Calculated properties

When BaLa2Se3 [P-3m1] (+3.6% shear strain between [11-20] and [0001]) is calculated with LDA+SOC, the density of states within about 0.2 eV of the Fermi level is 0.493 states/eV per atom.
When intermetallic Ba₄ZnIn [P4/mmm, No. 123] (at the lattice parameters of Sr₄ZnIn) is calculated with optB88-vdW, the density of states within about 0.2 eV of the Fermi level is 0.875 states/eV per atom.
We ran GAM on intermetallic ScIrCoIn [F-43m, No. 216] and found that its density of states within about 0.2 eV of the Fermi level is 0.418 states/eV per atom, its mean Fermi velocity is 3.008 10⁵ m/s, its shear modulus (Hill average) is 78.16 GPa, its Young's modulus (Hill average) is 197.3 GPa, its elastic constant C11 is 205.4 GPa and its elastic constant C12 is 104.5 GPa.
When SnSi2 [Imma] (-2.25% biaxial strain in the (001) plane) is calculated with optB88-vdW, the density of states within about 0.2 eV of the Fermi level is 0.146 states/eV per atom.
We ran HSE06 on intermetallic MgPtIn [I4mm, No. 107] and found that its density of states within about 0.2 eV of the Fermi level is 0.255 states/eV per atom and its mean Fermi velocity is 10.08 10⁵ m/s.
We ran vdW-DF2 on intermetallic W₅Mo [P4/mmm, No. 123] and found that its density of states within about 0.2 eV of the Fermi level is 0.531 states/eV per atom.
We ran r2SCAN+rVV10 on intermetallic ScHfZnCd [P4mm, No. 99] and found that its density of states within about 0.2 eV of the Fermi level is 0.706 states/eV per atom and its mean Fermi velocity is 2.875 10⁵ m/s.
We ran HSE06+D3(BJ) on WSeTe [C2/m, No. 12] (-2% (100) biaxial strain) and found that its density of states within about 0.2 eV of the Fermi level is 0.185 states/eV per atom, its energy relative to the unstrained cell is 11.91 meV/atom and its mean in-plane stress, positive in tension is -4.588 GPa.